Simulation summary

With ωB97M-V//PBE0-D3(BJ), we obtain for the gas-phase reaction AlCl2(OCH2CF3) → AlCl2 + OCH2CF3 (remark: not checked against measurements) a bond strength as the dissociation enthalpy at T = 298 K of 493.2 kJ/mol, a Gibbs free energy of reaction at 298 K and 1 bar of 436 kJ/mol, a Gibbs free energy of reaction at 500 K and 1 bar of 396 kJ/mol and a Gibbs free energy of reaction at 700 K and 1 bar of 356 kJ/mol.
Calculations on the gas-phase reaction CrO3 → CrO2 + O with r2SCAN-D4//PBE0-D3(BJ) (remark: not checked against measurements) yield a bond strength as the dissociation enthalpy at T = 298 K of 486.7 kJ/mol.
Calculations on the gas-phase reaction TeH(SiMe3) → TeH + SiMe3 with ωB97M(2)//PBE0-D3(BJ) (remark: spin-orbit coupling is treated only roughly) yield a bond strength as the dissociation enthalpy at T = 298 K of 290.8 kJ/mol.
With r2SCAN-D4//PBE0-D3(BJ), we obtain for the gas-phase reaction HfH4 → HfH3 + H (remark: not checked against measurements) a bond strength as the dissociation enthalpy at T = 298 K of 320.9 kJ/mol.
With r2SCAN-D4//PBE0-D3(BJ), we obtain for the gas-phase reaction Ni(CO)3(OH2) → Ni(CO)2(OH2) + CO (remark: this method missed its lab check) a bond strength as the dissociation enthalpy at T = 298 K of 133.5 kJ/mol.
Calculations on the gas-phase reaction ZnMe(CH2tBu) → ZnMe + CH2tBu with CCSD(T)//PBE0-D3(BJ) (remark: the same calculation in ωB97M-V missed its lab check) yield a bond strength as the dissociation enthalpy at T = 298 K of 312.3 kJ/mol.
With ωB97M-V//PBE0-D3(BJ), we obtain for the gas-phase reaction Ru(CO)4(PF3) → Ru(CO)4 + PF3 (remark: this method missed its lab check) a bond strength as the dissociation enthalpy at T = 298 K of 143.7 kJ/mol, a Gibbs free energy of reaction at 298 K and 1 bar of 94 kJ/mol, a Gibbs free energy of reaction at 500 K and 1 bar of 58 kJ/mol and a Gibbs free energy of reaction at 700 K and 1 bar of 23 kJ/mol.
With ωB97M(2)//PBE0-D3(BJ), we obtain for the gas-phase reaction Ta(NtBu)F3 → Ta(NtBu)F2 + F a bond strength as the dissociation enthalpy at T = 298 K of 620.0 kJ/mol.